PBE0-D3(BJ)//ωB97X-D3(BJ) run on the gas-phase silylation ReCl5 + SiH4 → Re(SiH3)Cl4 + HCl (remark: not checked against measurements; strong spin-orbit coupling is left out) finished: reaction enthalpy at 298 K = 22.3 kJ/mol
ωB97M-V//ωB97X-D3(BJ) run on vapor-phase ligand metathesis of MoBr4 with AlI3 giving MoBr3I and AlBrI2 (remark: not checked against measurements) finished: reaction enthalpy at 298 K = -8.8 kJ/mol, Gibbs energy of reaction at 100 °C and 1 bar = -16.1 kJ/mol, Gibbs energy of reaction at 200 °C and 1 bar = -18.1 kJ/mol, Gibbs energy of reaction at 300 °C and 1 bar = -20.1 kJ/mol, Gibbs energy of reaction at 400 °C and 1 bar = -22.1 kJ/mol
PBE0-D3(BJ)//ωB97X-D3(BJ) run on reaction GeH4(g) + SiH2Cl2(g) → GeH3SiHCl2(g) + H2(g) (remark: not checked against measurements) finished: reaction enthalpy at 298 K = -6.2 kJ/mol
CCSD(T)//ωB97X-D3(BJ) run on the gas-phase protolysis Ga(C2H5)2F + HF → Ga(C2H5)F2 + C2H6 finished: reaction enthalpy at 298 K = -99.9 kJ/mol
ωB97M-V//ωB97X-D3(BJ) run on Ta(CH3)2Cl3 + HCl → Ta(CH3)Cl4 + CH4 (gas-phase protonolysis) (remark: this method missed its lab check on transition metals' reaction enthalpies) finished: reaction enthalpy at 298 K = -137.4 kJ/mol, Gibbs energy of reaction at 100 °C and 1 bar = -134.4 kJ/mol, Gibbs energy of reaction at 200 °C and 1 bar = -133.2 kJ/mol, Gibbs energy of reaction at 300 °C and 1 bar = -131.7 kJ/mol, Gibbs energy of reaction at 400 °C and 1 bar = -130.1 kJ/mol
PBE0-D3(BJ)//ωB97X-D3(BJ) run on WCl5 + CH3C(O)OH → W(CH3C(O)O)Cl4 + HCl (protonolysis, gas phase) (remark: the same calculation in ωB97M-V missed its lab check on transition metals' reaction enthalpies; strong spin-orbit coupling is left out) finished: reaction enthalpy at 298 K = -29.9 kJ/mol
ωB97M-V//ωB97X-D3(BJ) run on gas-phase abstraction from SiH3N(CH3)2 by atomic bromine to form SiH2N(CH3)2 and HBr finished: reaction enthalpy at 298 K = 16.6 kJ/mol, Gibbs energy of reaction at 100 °C and 1 bar = 7.6 kJ/mol, Gibbs energy of reaction at 200 °C and 1 bar = 4.9 kJ/mol, Gibbs energy of reaction at 300 °C and 1 bar = 2.2 kJ/mol, Gibbs energy of reaction at 400 °C and 1 bar = -0.5 kJ/mol
r2SCAN-D4//ωB97X-D3(BJ) run on formation of IrH2I(PF3)3 from IrH(PF3)3 and HI by gas-phase oxidative addition (remark: the same calculation in ωB97M-V missed its lab check on transition metals' reaction enthalpies) finished: reaction enthalpy at 298 K = -164.6 kJ/mol
ωB97M-V//ωB97X-D3(BJ) run on gas-phase abstraction Sc(acac)3 + H → Sc(CH3C(O)CHC(CH2)O)(acac)2 + H2, acac: acetylacetonate (remark: this method missed its lab check on transition metals' reaction enthalpies) finished: reaction enthalpy at 298 K = -36.5 kJ/mol, Gibbs energy of reaction at 100 °C and 1 bar = -47.5 kJ/mol, Gibbs energy of reaction at 200 °C and 1 bar = -50.8 kJ/mol, Gibbs energy of reaction at 300 °C and 1 bar = -54.3 kJ/mol, Gibbs energy of reaction at 400 °C and 1 bar = -57.9 kJ/mol
ωB97M-V//ωB97X-D3(BJ) run on the gas-phase ligand exchange ScHBr2 + SiH4 → ScH2Br + SiH3Br (remark: not checked against measurements) finished: reaction enthalpy at 298 K = 139.2 kJ/mol, Gibbs energy of reaction at 100 °C and 1 bar = 133.8 kJ/mol, Gibbs energy of reaction at 200 °C and 1 bar = 131.8 kJ/mol, Gibbs energy of reaction at 300 °C and 1 bar = 129.7 kJ/mol, Gibbs energy of reaction at 400 °C and 1 bar = 127.5 kJ/mol
PW6B95-D3(BJ)//ωB97X-D3(BJ) run on the gas-phase reaction Ru(dmbd)(CO)2 + Si(CH3)(OSiH3)3 → Ru(Si(OSiH3)3)(dmbd)(CH3)(CO)2, second reactant: a molecular model of a methyl; surface modeled: a low-k organosilicate; dmbd: 2,3-dimethylbutadiene (remark: not checked against measurements; the pair has a much lower bound form, so the molecule may stay on the site instead) finished: reaction enthalpy at 298 K = -3.8 kJ/mol
ωB97M-V//ωB97X-D3(BJ) run on insertion reaction AlF3 + SiHCl → Al(SiHClF)F2 in the gas phase finished: reaction enthalpy at 298 K = -138.5 kJ/mol, Gibbs energy of reaction at 100 °C and 1 bar = -84.8 kJ/mol, Gibbs energy of reaction at 200 °C and 1 bar = -69.6 kJ/mol, Gibbs energy of reaction at 300 °C and 1 bar = -54.5 kJ/mol, Gibbs energy of reaction at 400 °C and 1 bar = -39.3 kJ/mol
PBE0-D3(BJ)//ωB97X-D3(BJ) run on the gas-phase insertion SiH(CH3)3 + GeH2 → CH3GeH2SiH(CH3)CH3 finished: reaction enthalpy at 298 K = -168.4 kJ/mol
ωB97M-V//ωB97X-D3(BJ) run on gas-phase ligand exchange MoOCl3 + Al(N(CH3)2)3 → MoO(N(CH3)2)Cl2 + Al(N(CH3)2)2Cl (remark: not checked against measurements) finished: reaction enthalpy at 298 K = -86.2 kJ/mol, Gibbs energy of reaction at 100 °C and 1 bar = -89.1 kJ/mol, Gibbs energy of reaction at 200 °C and 1 bar = -90.0 kJ/mol, Gibbs energy of reaction at 300 °C and 1 bar = -90.9 kJ/mol, Gibbs energy of reaction at 400 °C and 1 bar = -91.9 kJ/mol
r2SCAN-D4//ωB97X-D3(BJ) run on the gas-phase ligand exchange Ni(tmeda)Cl2 + Al(C2H5)3 → Ni(tmeda)(C2H5)Cl + Al(C2H5)2Cl, tmeda: tetramethylethylenediamine (remark: not checked against measurements; a ground state's spin is unsure) finished: reaction enthalpy at 298 K = 16.6 kJ/mol
r2SCAN-D4//ωB97X-D3(BJ) run on IrF6 + (CH3)2NNH2 → Ir(CH3N(CH3)NH)F5 + HF (protonolysis, gas phase) (remark: the same calculation in ωB97M-V missed its lab check on transition metals' reaction enthalpies; spin-contaminated; strong spin-orbit coupling is left out) finished: reaction enthalpy at 298 K = -207.6 kJ/mol
PBE0-D3(BJ)//ωB97X-D3(BJ) run on gas-phase ligand exchange MgCp2 + AlCl3 → MgCpCl + AlCpCl2 (remark: not checked against measurements) finished: reaction enthalpy at 298 K = 2.1 kJ/mol
PBE0-D3(BJ)//ωB97X-D3(BJ) run on gas-phase oxidative addition Ru(CH3)Cp(CO) + HBr → RuH(CH3)CpBr(CO) (remark: the same calculation in ωB97M-V missed its lab check on transition metals' reaction enthalpies; a species has a lower, rearranged form) finished: reaction enthalpy at 298 K = -124.6 kJ/mol
PW6B95-D3(BJ)//ωB97X-D3(BJ) run on PtF6 + N2H4 → Pt(NH2NH)F5 + HF (gas-phase protonolysis) (remark: the same calculation in ωB97M-V missed its lab check on transition metals' reaction enthalpies; a species has a lower, rearranged form; strong spin-orbit coupling is left out) finished: reaction enthalpy at 298 K = -331.1 kJ/mol
PW6B95-D3(BJ)//ωB97X-D3(BJ) run on vapor-phase ligand metathesis of TaHI4 with AlH3 giving TaH2I3 and AlH2I (remark: not checked against measurements) finished: reaction enthalpy at 298 K = -11.0 kJ/mol
ωB97M-V//ωB97X-D3(BJ) run on NbF5 + CH3SH → Nb(CH3S)F4 + HF (gas-phase protonolysis) (remark: this method missed its lab check on transition metals' reaction enthalpies) finished: reaction enthalpy at 298 K = 58.7 kJ/mol, Gibbs energy of reaction at 100 °C and 1 bar = 63.5 kJ/mol, Gibbs energy of reaction at 200 °C and 1 bar = 64.8 kJ/mol, Gibbs energy of reaction at 300 °C and 1 bar = 66.0 kJ/mol, Gibbs energy of reaction at 400 °C and 1 bar = 67.1 kJ/mol
PBE0-D3(BJ)//ωB97X-D3(BJ) run on gas-phase insertion Ti(CH3)2Cp2 + SiCl2 → Ti(SiCl2CH3)(CH3)Cp2 (remark: the same calculation in ωB97M-V missed its lab check on transition metals' reaction enthalpies) finished: reaction enthalpy at 298 K = -258.2 kJ/mol
PBE0-D3(BJ)//ωB97X-D3(BJ) run on the gas-phase protolysis Pt(CH2CHCH2)2 + CH3C(O)OH → Pt(CH2CHCH2)(CH3C(O)O) + CH3CHCH2 (remark: the same calculation in ωB97M-V missed its lab check on transition metals' reaction enthalpies) finished: reaction enthalpy at 298 K = 1.0 kJ/mol
PW6B95-D3(BJ)//ωB97X-D3(BJ) run on formation of PtH(CH2CHCH2)2(CH3) from Pt(CH2CHCH2)2 and CH4 by gas-phase oxidative addition (remark: the same calculation in ωB97M-V missed its lab check on transition metals' reaction enthalpies; a species has a lower, rearranged form) finished: reaction enthalpy at 298 K = 125.6 kJ/mol
PBE0-D3(BJ)//ωB97X-D3(BJ) run on reaction WO2Cl2(g) + SiH2Cl2(g) → WO2(SiHCl2)Cl(g) + HCl(g) (remark: not checked against measurements) finished: reaction enthalpy at 298 K = 114.1 kJ/mol
PW6B95-D3(BJ)//ωB97X-D3(BJ) run on SiH2Cl2 + CH3C(O)OH → SiH2ClOC(CH3)(O) + HCl (gas-phase protonolysis) finished: reaction enthalpy at 298 K = 3.1 kJ/mol
r2SCAN-D4//ωB97X-D3(BJ) run on SiHCl3 + CH3SH → SiCl3SCH3 + H2 (gas-phase protonolysis) finished: reaction enthalpy at 298 K = -57.2 kJ/mol
ωB97M-V//ωB97X-D3(BJ) run on SiHCl2I + HI → SiCl2I2 + H2 (gas-phase protonolysis) finished: reaction enthalpy at 298 K = -55.5 kJ/mol, Gibbs energy of reaction at 100 °C and 1 bar = -42.1 kJ/mol, Gibbs energy of reaction at 200 °C and 1 bar = -38.6 kJ/mol, Gibbs energy of reaction at 300 °C and 1 bar = -35.2 kJ/mol, Gibbs energy of reaction at 400 °C and 1 bar = -31.9 kJ/mol
PW6B95-D3(BJ)//ωB97X-D3(BJ) run on addition OsO4(g) + HBr(g) → OsO3(OH)Br(g) (remark: not checked against measurements) finished: reaction enthalpy at 298 K = 46.1 kJ/mol
PW6B95-D3(BJ)//ωB97X-D3(BJ) run on the gas-phase protolysis Cu(dmap)2 + CH3CH(CH3)OH → Cu(CH3CH(CH3)O)(dmap) + Hdmap, Hdmap: 1-dimethylamino-2-propanol, dmap: 1-dimethylamino-2-propoxide (remark: the same calculation in ωB97M-V missed its lab check on transition metals' reaction enthalpies) finished: reaction enthalpy at 298 K = 82.5 kJ/mol
ωB97M-V//ωB97X-D3(BJ) run on gas-phase oxidative addition WCp2 + HF → WHCp2F (remark: this method missed its lab check on transition metals' reaction enthalpies; strong spin-orbit coupling is left out) finished: reaction enthalpy at 298 K = -181.9 kJ/mol, Gibbs energy of reaction at 100 °C and 1 bar = -123.8 kJ/mol, Gibbs energy of reaction at 200 °C and 1 bar = -108.5 kJ/mol, Gibbs energy of reaction at 300 °C and 1 bar = -93.4 kJ/mol, Gibbs energy of reaction at 400 °C and 1 bar = -78.4 kJ/mol
PW6B95-D3(BJ)//ωB97X-D3(BJ) run on HfF4 + CH3SH → Hf(CH3S)F3 + HF (gas-phase protonolysis) (remark: the same calculation in ωB97M-V missed its lab check on transition metals' reaction enthalpies) finished: reaction enthalpy at 298 K = 91.5 kJ/mol